r2SCAN run on AgBiPd14 in #123 finished: formation energy = -0.08 eV/atom
r2SCAN run on Al2Sc4Y in #166 finished: reflectance (450 nm) = 52 %, reflectance (550 nm) = 55 %, reflectance (633 nm) = 51 %, reflectance (650 nm) = 50 %